Calculated properties

Q: What does MACE-MPA-0 (machine-learned potential) give for MnFe3Co3Pt [Pmm2, No. 25] (+1.6% (010) biaxial strain)?
A: The strain energy is 6.235 meV per atom and the mean in-plane stress (negative in compression) is 4.881 GPa.

Task: estimate the PET-OMat-S (machine-learned potential) result for Zn7HgSe7Te [P3m1, No. 156] (+2% [0001] uniaxial strain).
Answer: strain energy 2.656 meV per atom and uniaxial normal stress (compression negative) 1.686 GPa

Q: What does r2SCAN give for La2Hf2O5Se2 [I4/mmm, No. 139] (ε_biax = +1.5% in the (001) plane, all other strains zero) (remark: doubtful: two programs disagree under PBEsol)?
A: The strain energy is 7.255 meV per atom.

Q: What does PET-MAD-S 1.6+D3(BJ) (machine-learned potential) give for Sc3GaAl2N6 [Cm, No. 8] (+0.8% [001] uniaxial strain)?
A: The strain energy is 0.608 meV per atom and the uniaxial normal stress (compression negative) is 2.070 GPa.